LDA run on HgCd2S2Se (space group P3m1) finished: GH = 16.59 GPa, E_Hill = 45.68 GPa, single-crystal elastic constant C11 = 88.96 GPa, single-crystal elastic constant C12 = 50.28 GPa, single-crystal elastic constant C13 = 45.06 GPa, single-crystal elastic constant C33 = 95.13 GPa
Stillinger-Weber (force field) run on Cd5Hg3S8 (space group P3m1) finished: single-crystal elastic constant C44 = 30.92 GPa, Poisson's ratio (Hill) = 0.272, longitudinal acoustic velocity (polycrystalline average) = 4.304 km s⁻¹, transverse elastic wave velocity in the polycrystal = 2.408 km s⁻¹, Debye temperature (elastic) = 273.2 K
HSE06 run on LaAu2Li2 (space group I4/mmm, no. 139), (001) biaxial strain, ε = -0.8% finished: V/N = 21 Å3/atom
HSE06+D3 run on LaSeCl (space group Pmmn, no. 59), cell parameters taken from YSeCl (remark: doubtful) finished: hole effective mass mh* harmonically averaged over directions = 0.485 m_0
r2SCAN run on CuAgBiF8 (space group Cm, no. 8), -1.5% axial strain in the [100] direction finished: distance from fluorine to the furthest atom in its first coordination sphere = 2.288 Å
r2SCAN run on Ga6PAs5 (space group C2, no. 5), +3% strain along [100], no Poisson relaxation finished: electron band mass = 0.05 m_0
PBEsol run on FrAg3S2 (space group P-3m1, no. 164) finished: enthalpy of formation = -0.4 eV atom⁻¹
optPBE-vdW run on MnFe2Si (space group Pm-3m, no. 221) (remark: not the ground state) finished: N(E) within ~0.4 eV of EF = 0.977 states/eV per atom, spin polarization near EF = 70.96 %, highest spin magnetic moment among all atomic sites = 2.910 μB
AM05 run on Rh3ReAs4 (space group Pm) finished: N(E) within ~0.2 eV of EF = 0.537 states/eV per atom
PBEsol run on Y2Hg2In (space group P4/mbm, no. 127) finished: N(E) within ~0.2 eV of EF = 0.637 states/eV per atom
r2SCAN run on PdAgCuO4 (space group Imma), -1% biaxial strain in the (001) plane finished: unit cell dimension a = 5.552 Å, lattice parameter b = 6.115 Å, c-axis lattice parameter = 9.693 Å, ρ = 6.899 g/cm3, average nearest-neighbour interatomic distance = 1.987 Å, shortest center-to-vertex distance in the Cu coordination polyhedron = 1.910 Å
LDA run on B2PN (space group Amm2, no. 38) finished: lowest optical-branch frequency at the BZ center (negative for an imaginary mode) = 127.7 cm⁻¹
r2SCAN run on TiPt3Li2 (space group Cmmm) finished: N(E) within ~0.2 eV of EF = 0.309 states/eV per atom
MACE-MPA-0 (machine-learned potential) run on Au7Cu2In2 (space group Immm, no. 71) finished: GH = 19.34 GPa, E_Hill = 54.52 GPa, Poisson's ratio (Hill) = 0.410, longitudinal acoustic velocity (polycrystalline average) = 2.990 km s⁻¹, transverse elastic wave velocity in the polycrystal = 1.169 km s⁻¹, Debye temperature (elastic) = 149.1 K
PET-MAD-S 1.6 (machine-learned potential) run on TaW4MoC6 (space group P3m1) finished: enthalpy of formation = 0.3 eV atom⁻¹
PBEsol run on In6S7 (space group P21/m, no. 11), +1.6% strain along [010], no Poisson relaxation finished: energy relative to the unstrained structure = 1.519 meV per atom, uniaxial stress (tension positive) = 1.407 GPa
r2SCAN run on MgLa2CoC (space group P4/mmm), at 4 GPa finished: V/N = 21 Å3/atom
OFR2 run on FeIr3 (space group Pm-3m, no. 221) finished: N(E) within ~0.4 eV of EF = 1.022 states/eV per atom, highest spin magnetic moment among all atomic sites = 2.644 μB
PBEsol run on Pb2AlNbO6 (space group Fm-3m, no. 225) (remark: without LO-TO splitting) finished: highest Γ-point phonon frequency = 806 cm⁻¹
r²SCAN+rVV10 run on ordered Sn0.2Ge0.8 (space group R-3m, no. 166) finished: N(E) within ~0.2 eV of EF = 0.096 states/eV per atom
r²SCANh run on MgHg2Te3 (space group Cmc21, no. 36) finished: calculated band gap Eg = 1.2 eV
PBEsol run on BeCdSnO4 (space group P-42c) finished: enthalpy of formation = -1.7 eV atom⁻¹
rev-vdW-DF2 run on Pb2BiTaO6 (space group C2/m, no. 12) finished: electron band mass = 0.45 m_0
HSE06 run on CaZn (space group Pm-3m, no. 221) finished: V/N = 26 Å3/atom
PBEsol run on InAl4P4Sb (space group R3m, no. 160) finished: enthalpy of formation = -0.4 eV atom⁻¹
r2SCAN run on Nb2Pd2GeSi (space group Pmc21) finished: Debye temperature (elastic) = 395.5 K
HSE06+D3 run on C5FeO5 (space group C2/c, no. 15), (001) biaxial strain, ε = +2% finished: distance from iron to the furthest atom in its first coordination sphere = 1.800 Å, perpendicular strain ε⊥ along the (001) normal = -2.034 %
GFN1-xTB (tight binding) run on Ti4N3O (space group Cmmm) finished: V/N = 9 Å3/atom
rev-vdW-DF2 run on Sc2GeCl2 (space group R-3m, no. 166), cell parameters taken from Y2GeCl2 finished: electron band mass = 0.63 m_0
PBEsol run on Nd2NiO4 (space group I4/mmm, no. 139) finished: ρ = 7.865 g/cm3, average nearest-neighbour interatomic distance = 2.123 Å, unit cell dimension a = 3.826 Å, c-axis lattice parameter = 11.86 Å, average of the 4 shortest interatomic distances from the Ni site = 1.913 Å [experimental value: a = 3.81, c = 12.31 Å (K2MgF4 type)]
PBEsol run on MoPt2 (space group Immm, no. 71) finished: N(E) within ~0.2 eV of EF = 0.595 states/eV per atom, mean Fermi speed = 5.480 10⁵ m/s
PBEsol+D3(BJ) run on Li2TeCl6 (space group P-31m, no. 162) finished: V/N = 21 Å3/atom